[PET-OMat-S (machine-learned potential)] Ti3RhCo4Ir4 (space group P2/m): heat of formation = -0.52 eV atom⁻¹
[DFT (r2SCAN)] Ba3Fe2CuO8 (space group Pmmm): heat of formation = -2.12 eV atom⁻¹